{"formula": "polar o-phase (Pca21) HfO2 (011) film with 6 layers of metal ions and vacuum on both sides", "case": "polarized along c, with OH⁻ and H⁺ bound to the positive and negative surfaces respectively, each at a coverage of 1 per 37 Å²", "xc": "r²SCAN+rVV10", "remark": "the same calculation in HSE06 missed its lab check; sensitive to the arrangement of H; the k-mesh can miss a band edge", "ionisation energy (from the bulk band edge, polarization's positive face) [eV]": 7.45, "ionisation energy (from the bulk band edge, polarization's negative face) [eV]": 6.27}
{"formula": "free-standing (001) slab of monoclinic (P21/c) ZrO2 with 6 cation layers", "case": "surface loading of 2 H2O for every 27 Å² of each face", "xc": "one-shot HSE06 on r²SCAN+rVV10 orbitals and geometries", "remark": "this method missed its lab check; sensitive to the arrangement of H; the k-mesh can miss a band edge", "ionisation energy (from the bulk band edge, mean of both faces) [eV]": 7.12}
{"formula": "free-standing (100) slab of monoclinic (P21/c) Hf0.5Zr0.5O2 with 6 cation layers", "case": "alternating Hf/Zr planes, 1 extra O in peroxide form per face per 27 Å² cell", "xc": "r²SCAN+rVV10", "remark": "the same calculation in HSE06 missed its lab check; the k-mesh can miss a band edge", "ionisation energy (from the bulk band edge, face with the higher vacuum level) [eV]": 8.88, "ionisation energy (from the bulk band edge, face with the lower vacuum level) [eV]": 7.95}